formula & space group & theory & remark & calculated band-gap energy [eV] \\
\hline
(NH4)2Zn2P6O18·8H2O & P-1 & r²SCAN+rVV10 & - & 5.55 \\
Ni$_{3}$Fe$_{4}$(PO$_{4}$)$_{6}$ & P$\bar{1}$ & DFT-HSE06 & - & 3.51 \\
NpAmO$_{5}$ & C2/c & DFT-HSE06 & - & 1.83 \\
HgV$_{2}$Se$_{4}$ & C2/m & r²SCAN+rVV10 & - & 0.00 \\
Cu4P3Se4 & P-1 & DFT-HSE06 & - & 1.69 \\
Ag$_{4}$Zn & I4/mmm & DFT-r2SCAN & - & 0.00 \\
K3PrDy2S6 & C2/m & r²SCAN+rVV10 & 4f levels left out & 2.58 \\
Nb2NiSe5 & Cmcm & DFT-HSE06 & - & 0.00 \\
Ag2HgF5 & C2/c & DFT-r2SCAN & - & 0.00 \\
V$_{6}$RhSn & Pm$\bar{3}$ & DFT-r2SCAN & - & 0.00 \\
BiPtTeO$_{6}$ & P$\bar{3}$1c & DFT-r2SCAN & - & 0.00 \\
Bi$_{11}$Sb & Cm & r²SCAN+rVV10 & - & 0.00 \\
Sc5PS5 & C2/m & DFT-HSE06 & - & 0.00 \\
PuO(AsO$_{4}$) & C2/c & DFT-HSE06 & - & 2.87 \\
CsBePuS$_{3}$ & P2$_{1}$/m & r²SCAN+rVV10 & - & 0.69 \\
NiPd$_{5}$S & P4/mmm & DFT-HSE06 & - & 0.00 \\
FeAuO$_{4}$ & I4$_{1}$md & DFT-HSE06 & - & 1.56 \\
LiInSn$_{2}$Cl$_{6}$ & R3 & DFT-HSE06 & - & 3.10 \\
LiGaUBr6 & P-31c & DFT-HSE06 & - & 2.32 \\
LaFeIrO$_{6}$ & P312 & DFT-HSE06 & - & 1.54 \\
CuPO$_{3}$ & R$\bar{3}$ & DFT-HSE06 & - & 3.59 \\
Ca4GaBi & C2/c & DFT-r2SCAN & - & 0.00 \\
Sb2S & P-3m1 & DFT-HSE06 & - & 0.00 \\
Rb$_{2}$MnCl$_{2}$F$_{4}$ & I4/mmm & DFT-HSE06 & - & 3.20 \\